First-principles data

| Crystal | Space group | Case | Method | Remark | Result | experiment |
|---|---|---|---|---|---|---|
| Ag2NiO2Se2Sr2(100) surface | I4/mmm | thickness t = 5.9 Å | PBEsol+DMFT | - | largest paramagnetic-state d-shell local moment at long times 1.694 μB; largest instantaneous d-shell moment m_inst 1.770 μB; quasiparticle mass enhancement 1.533 | - |
| AgCo(11-20) surface | P3m1 | thickness t = 8.1 Å | r²SCAN | - | work function Φ 4.18 eV | - |
| ordered In2S0.5Se0.5Te2 | Cm | - | LDA | - | calculated band gap 0.00 eV | - |
| GeSi5 | P-6m2 | neutral point defect V_Si (site 2 of 5), 48-site supercell | HSE06 | - | calculated largest gap near EF 0.287 eV; calculated gap between the highest occupied and lowest unoccupied levels 0.287 eV | - |
| Fe4Co3 | I4/mmm | (101) surface, 8.3 Å film | PBEsol | - | work function Φ 4.19 eV | - |
| C7Si6Ta | R3m | point defect Ge_C (site 7 of 7), 3.57% Ge doping | r²SCAN | - | unit-cell edge length a 3.145 Å; c-axis length 54.89 Å; avg. dopant–NN distance (4 neighbors) 2.166 Å; lattice volume change on a per-atom basis 2.834 % | - |
| GeS2 | I-42d | - | r²SCAN | - | calculated largest gap near EF 2.961 eV; calculated gap between the highest occupied and lowest unoccupied levels 2.961 eV | GeS2 (amorphous): optical gap 3.07 eV (298 K, Tauc gap) |
| As2B4PSb | R3m | point defect Ge_B (next to 4 As), 1 out of 16 | r²SCAN | - | ΔE_sub 2.27 eV | - |
| As2Ga7N2P3 | P1 | point defect C_N (site 2 of 2), 1 out of 4 | SevenNet-0 (machine-learned potential) | - | ΔE_sub 1.34 eV | - |
| Hf4SSe6Te | Cm | sheet, 2 layers | vdW-DF2 | - | ionization energy 5.50 eV | - |
| Ca3Ni2Ga3 | C2/m | (010) surface, 10.2 Å film | r²SCAN | - | surface energy 1.28 J/m2 | - |
| Ag2In2S6Si | Cc | point defect Sb_Si, 1 out of 4 | SG4 | doubtful: it includes the strain energy of another functional's geometry | ΔE_sub 2.92 eV | - |
| Ag2SnSe3 | Fdd2 | Mn substituting for Ag (site 1 of 3), 1 in 8 | LDA | doubtful: the moment doesn't fit the electron count, so bands are partly filled on this k-mesh | net μ_spin per cell 4.353 μB; largest on-site spin moment 4.361 μB | - |
| Ca6InO8 | Fm-3m | - | HSEsol | - | N(E) within ~0.4 eV of EF 0.345 states/eV per atom | - |
| CoSn4(100) surface | P4/nbm | thickness t = 6.2 Å | r²SCAN | - | surface energy 0.34 J/m2 | - |
| Hf3Te2 | I4/mmm | point defect Ta_Hf (13-fold site), 1 out of 15 | optB88-vdW | doubtful: it includes the strain energy of another functional's geometry | ΔE_sub 0.82 eV | - |
| AsAu3Ba2Sn4 | P-4m2 | neutral point defect As_Sn (site 3 of 3), 30-site supercell | HSE03 | - | N(E) within ~0.4 eV of EF 0.347 states/eV per atom | - |
| Ca2Pb (dicalcium plumbide) | Pnma | (100)-oriented surface, thickness t = 7.4 Å | HSEsol | - | ionization energy 3.06 eV | - |
| As2Li9Sb | Immm | - | r²SCAN | doubtful | electron band mass 0.38 m₀ | - |
| PtPd4AgAu3 | Imm2 | - | PBEsol | - | N(E) within ~0.4 eV of EF 0.865 states/eV per atom; E_mix (ref. PtPd4Ag4 and PtPd4Au4, both I4/mmm) -7.052 meV atom⁻¹ | - |
| ordered CuIn0.75Al0.25Se2 | P1 | point defect Zn_In (site 1 of 3), 1 out of 6 | r²SCAN | - | unit-cell edge length a 5.717 Å; b 6.992 Å; c-axis length 10.71 Å; avg. dopant–NN distance (4 neighbors) 2.462 Å; lattice volume change on a per-atom basis -1.636 % | - |
| Pt3Se10Zr2 | C2/m | - | HSE06+D3(BJ) | doubtful | electron band mass 0.65 m₀ | - |
| Hf2MgO5 | Cmcm | - | r²SCAN | doubtful | hole eff. mass (directional harmonic avg.) 1.050 m₀ | - |
| PtS6Sn2 | C2/m | - | GW (G0W0@r2SCAN) | - | calculated band gap 2.44 eV | - |